With DFT-r2SCAN, we obtain for Be$_{4}$CuNb (Cmmm) a net magnetic moment of 0.0 μB per atom.

Calculations on MnHfF8 (C2/c) with DFT-HSE06 yield a theoretical least direct gap of 4.71 eV.

With DFT-PBE, we obtain for B$_{3}$Cr (R$\bar{3}$m) a formation energy of -0.3 eV per atom.

Calculations on O$_{4}$SiV$_{2}$ (Fd$\bar{3}$m) with r²SCAN+U yield a density of 4.61 g/cm³ and an energy above competing phases of -43 meV/atom.

With DFT-r2SCAN, we obtain for BaK$_{2}$O$_{7}$Ta$_{2}$ (I4mm) a volume of 14 Å³ per atom.

Calculations on CCr$_{3}$Ge (Cmcm) with DFT-r2SCAN yield a density of 6.77 g/cm³, an energy above competing phases of -6 meV/atom, a cohesive energy of 4.43 eV/atom and a states at Fermi level of 0.45 per eV per atom.

Calculations on CaGa$_{2}$O$_{4}$ (P2$_{1}$/m) with r²SCAN+rVV10 yield a formation energy of -2.5 eV per atom.

Measurements on Cs2PdBr6 (Fm-3m) find a band gap of 1.6 eV (vacancy-ordered perovskite, direct). Calculations on Cs2PdBr6 (Fm-3m) with DFT-PBE yield a theoretical band gap of 0.8 eV.

In the lab, BrTl (CsCl structure, Pm-3m) shows a smallest direct gap of 3.02 eV (4.2 K, X6+ to X6-). Calculations on BrTl (P6$_{3}$/mmc) with DFT-PBE yield a theoretical least direct gap of 3.09 eV.

With DFT-r2SCAN, we obtain for MgNiO2 (C2/m) a volume of 9 Å³ per atom.

In the lab, AgInTe2 (I-42d) shows a cohesive energy of 2.68 eV per atom (heat of atomization). In the lab, AgInTe2 (chalcopyrite, I-42d) shows a density of 6.12 g/cm³ (X-ray). Calculations on AgInTe2 (Ibam) with r²SCAN+rVV10 yield a density of 6.37 g/cm³ and a cohesive energy of 2.98 eV/atom.

Calculations on SrEuPt2 (Cmcm) with DFT-r2SCAN yield a net magnetic moment of 0.0 μB per atom.